Calculated properties

At the DFT (PBEsol) level, a neutral Ni vacancy in Ni3RuSi8 in Pm-3m (24-atom cell) shows a mean radial shift ⟨Δr⟩ of the defect's first neighbours (negative if inward) of -0.017 angstrom and a max. displacement of host atoms of 0.292 angstrom.
At the DFT-LDA level, InAl2N2As(11-20) surface in P3m1, #156 (8.7 Å film) (remark: doubtful: it includes the strain energy of another functional's geometry) shows a surface energy of 0.78 J/m².